Simulation summary

crystal & symmetry & case & functional & remark & result \\
\hline
MgCdSn2P4 & I-4 & bands: hse06, direction: fastest, kelvin: 300, field: 100, length: 50, height: 0.53 & ensemble Monte Carlo (on r²SCAN's valleys corrected by HSE06, with an input set by hand) & with an input chosen by hand & maximum electron drift velocity 1.94 10⁷ cm/s; applied field needed to bring electrons to 90% of their highest drift velocity 13 kV/cm; electric field at peak electron drift velocity 19 kV/cm; percentage fall in electron velocity from its maximum on doubling the field 29 %; electron drift velocity vd at E = 100 kV/cm 0.78 10⁷ cm/s; electron ⟨E⟩ at 100 kV/cm 0.606 eV \\
K3CuMg2Si2O8 & Pca21 & - & r²SCAN+rVV10 & - & mass density 3.06 g cm⁻³; formation energy ΔEcp relative to the most competing phases 60 meV atom⁻¹; atomization energy per atom 5.20 eV atom⁻¹ \\
lithium peroxide & C2/m, #12 & - & DFT (r2SCAN) & - & largest atomic magnetic moment 0.90 μB; saturation magnetic polarisation Js 0.62 T; energy change from FM to the most stable non-FM ordering 9 meV per magnetic atom \\
RbNi₂P₂ & C2/m, #12 & - & DFT (r2SCAN) & - & rigidity modulus 26 GPa; modulus of elasticity in tension 66 GPa \\
Lu3Ni2Sb3O14 & P21 & temperature: 300 & Boltzmann equation in PET-OMat, on a structure that the potential relaxed and DFT didn't & - & mean relative phonon linewidth at room temperature (BTE, machine-learning potential) 10.43 % \\
(112̄0)-oriented ordered CuIn₀.₅Ga₀.₅O₂ surface & P3̄m1, #164 & - & r²SCAN+rVV10 & - & surface energy per unit area 1.06 J m⁻² \\
Sc8O5N & P4/mmm & - & DFT-PBEsol & - & heat of formation -2.51 eV atom⁻¹ \\
(0001)-oriented Tl₂MgTe₂ surface & R3̄m, #166 & - & r²SCAN+rVV10 & - & ionization energy 3.43 eV \\
Sr5Pd4S & Immm & - & DFT (r2SCAN) & - & heat of formation -0.94 eV atom⁻¹ \\
(031)-oriented Ta₂VIr₃Ge₃ surface & Imm2, #44 & - & DFT (r2SCAN) & may be polar & surface energy per unit area 2.14 J m⁻² \\
Mo₃Sb₅Te₂ & I4/mmm, #139 & temperature: 600, bands: hse06, carriers: holes, doping: 19 & AMSET without the carriers' screening of phonons (r²SCAN's bands fitted to HSE06's, with spin-orbit coupling) & - & thermoelectric power from AMSET for 10¹⁹ holes/cm³ at 600 K 406 uV/K; AMSET-calculated p-type power factor maximized over carrier concentration at 600 K 31.4 μW/(cm K²); p-type PF_max (AMSET, best axis, 600 K) 44.9 μW/(cm K²); AMSET p-type PF_best/PF_worst at 600 K and the optimal doping for the best axis 1.8; figure of merit zT at 600 K and optimal hole doping, using an assumed value of κl 0.82 \\
(101)-oriented Zn₂AuGaTe₄ surface & I4̄2m, #121 & - & DFT (r2SCAN) & - & surface energy per unit area 0.32 J m⁻² \\